At the HSE06 on r²SCAN geometries level, a Zn atom (bonded to 4 O; to 5 O without the defect; 2.49 Å from the defect) at an O vacancy holding two H (charge 0; as two H on metals; the missing O was bonded to 2 In and 2 Zn; nearest metals In at 2.0 Å, Zn at 2.2 Å, In at 2.3 Å, Zn at 2.5 Å and Zn at 3.5 Å) in amorphous InGaZnO4 of low density (5.53 g/cm³) (remark: such values missed their lab check; a learned potential made the glass; the sign means little, as η is near 1) shows a ⁶⁷Zn quadrupolar coupling constant C_Q of 15.8 MHz.